DFT results

compound	space group	system	functional	remark	result
In<sub>4</sub>S<sub>4</sub>TeSe	Imm2, orthorhombic	-	PBEsol	-	v<sub>t</sub> (polycrystal) 1.580 km s⁻¹; Debye temperature Θ<sub>D</sub> from the average sound velocity 166.4 K
ScCd2	P6/mmm	-	LDA+SOC	-	electronic density of states near the Fermi level (within about 0.2 eV) 0.782 states/eV per atom; mean Fermi speed 4.658 10⁵ m/s
TaCoIr<sub>2</sub>	I-4m2, tetragonal	-	HSE06	-	volume 14 Å³ per atom
Sn<sub>2</sub>Ge<sub>3</sub>S<sub>2</sub>Se<sub>3</sub>	R3m, rhombohedral	uniaxially strained by -2.25% along [0001]	MACE-MPA-0 (machine-learned potential)	-	volume 24 Å³ per atom
BaAu<sub>2</sub>BAs	I4mm, tetragonal	-	PET-OMat-S (machine-learned potential)	-	minimum optical phonon frequency ω<sub>min</sub> at the Γ point (imaginary modes negative) 27.87 cm-1
Sr<sub>2</sub>CuO<sub>3</sub> (distrontium copper trioxide)	Immm, orthorhombic	uniaxially strained by +1% along [001]	PBEsol+DMFT	doubtful: the run may have ended in a false, metastable or unconverged electronic or spin state	largest screened d-shell local moment in the paramagnetic phase 0.151 Bohr magnetons; quasiparticle mass renormalization 1.666
In<sub>3</sub>Al<sub>3</sub>P<sub>2</sub>Sb<sub>4</sub>	P3m1, trigonal	-	N12	-	bulk elastic modulus 55 GPa
CdHg<sub>3</sub>Te<sub>4</sub>	I-42m, tetragonal	under +2.25% shear between [001] and [110]	PET-OMat-S (machine-learned potential)	-	minimum optical phonon frequency ω<sub>min</sub> at the Γ point (imaginary modes negative) 24.47 cm-1
Ti<sub>2</sub>WIn	P4/mmm, tetragonal	-	PET-OMat-S (machine-learned potential)	-	bulk elastic modulus 131 GPa
Sr4Au4As3P	Imm2	-	HSE06	-	lattice parameter a 6.161 angstrom; unit-cell edge length b 13.03 angstrom; lattice parameter c 7.833 angstrom; density ρ 7.362 g/cm^3; mean distance to the closest neighbouring atom 2.690 angstrom; distance from arsenic to the closest atom in its first coordination shell 2.492 angstrom
SnCl3Br	Pmn21	at 1.5 GPa	r²SCAN+D3(BJ)	without LO-TO splitting	highest phonon wavenumber at q = 0 (without LO–TO splitting) 391 cm-1
InSi2HS	P3m1	-	TASK	doubtful	m<sub>h</sub>* (harmonic average over directions) 0.310 m0